- Zr2Si [I4/mcm], Ti_{Zr} center, 1-in-16 replacement: PBEsol average DOS within approximately ±0.4 eV of the Fermi level 0.624 states/eV per atom
- YRuGa [P-6m2], neutral V_{Ru} center, simulation box of 36 atoms: r2SCAN average DOS within approximately ±0.4 eV of the Fermi level 0.688 states/eV per atom